DFT results

* BaTiFeAs2 in P3m1: r²SCAN (remark: the magnetic order is undecided) magnetic moment per atom 0.4 Bohr magnetons per atom